First-principles data

Ba3Ag2O5 (Pbca, no. 61) by HSE06 => formation energy per atom -1.62 eV per atom
Cd2SiO4 (cadmium orthosilicate) (Pnma, no. 62) by r2SCAN => total magnetic moment per atom 0.00 μB per atom